CaScBi2 (R-3m), Sn substituting for Bi, 1 in 14
functional: SevenNet-0 (machine-learned potential)
substitution energy: 0.20 eV